DFT results

Compound & Symmetry & Case & Method & Remark & Mean outward displacement of first-shell atoms from the defect site [Å] & Largest displacement of a host atom [Å] \\
\hline
Ba3Ti4O9 & R-3m & neutral Ti vacancy (site 1 of 2), 32-atom cell & r²SCAN & - & 0.149 & 0.374 \\
BaNi2Sn2O7 & I4/mmm & neutral O vacancy (6-fold site), 24-atom cell & GGA-PBEsol & not the ground state & -0.151 & 0.151 \\
rhombohedral Cd$_{7}$STe$_{6}$ & R3m & neutral V$_{Te}$ center (site 5 of 6), supercell of 42 atoms & r²SCAN & - & -0.109 & 1.321 \\
monoclinic Ga$_{2}$In$_{2}$Se$_{3}$Te & Pm & neutral V$_{Se}$ center (site 2 of 6), supercell of 32 atoms & r2SCAN+D3(BJ) & - & -0.250 & 0.382 \\
In9Sn2Bi & P4/mmm & neutral In vacancy (site 1 of 4), 24-atom cell & r²SCAN & - & -0.035 & 0.070 \\
MgSnSb & P1 & neutral Sn vacancy (site 2 of 2), 24-atom cell & GGA-PBEsol & - & -0.424 & 1.248 \\
trigonal Ge$_{5}$Si$_{7}$Sn$_{4}$ & P3m1 & neutral V$_{Si}$ center (site 2 of 7), supercell of 48 atoms & r²SCAN & - & -0.575 & 1.791 \\
orthorhombic Fr$_{2}$MgS$_{2}$ & Ibam & neutral V$_{Fr}$ center, supercell of 30 atoms & r²SCAN & - & -0.050 & 0.420 \\
EuAg4In8 & C2/m & neutral In vacancy (site 2 of 4), 26-atom cell & GGA-PBEsol & - & -0.072 & 0.609 \\
trigonal Mo$_{2}$SSe$_{2}$Te & P3m1 & neutral V$_{Mo}$ center (next to 3 S and 3 Se), supercell of 24 atoms & r2SCAN+rVV10 & - & 0.028 & 0.130 \\
triclinic I$_{4}$Sr & P-1 & neutral V$_{I}$ center (next to 2 I and 1 Sr), supercell of 30 atoms & GGA-PBEsol & - & -0.646 & 1.525 \\
hexagonal AlLa$_{3}$S$_{7}$V & P6$_{3}$ & neutral v$_{La}$ center, supercell of 24 atoms & r²SCAN & not the ground state & 0.058 & 0.207 \\